Calculated properties

We ran r2SCAN on CdS (F-43m) (in shear on (111) along [1-10], other stresses relaxed) and found that its separation of the cadmium–sulfur neighbours most extended by the load when sheared to 36.8% strain is 2.591 Å and its separation of the cadmium–sulfur neighbours most extended by the load when sheared to 38.5% strain is 2.595 Å.